Calculated properties

harmonic transition-state theory on rev-vdW-DF2 predicts that the reaction CH3CH(O)CHN(CH2)CH2* → CH3CHCHN(CH2)CH2* + O* on Si-terminated NiSi2(111) (remark: this method missed its lab check on barriers; a lower minimum than the products' lies just after the saddle) has a common logarithm of the rate constant of the back reaction in s⁻¹ per site, at 300 °C and unit coverages of 4.5.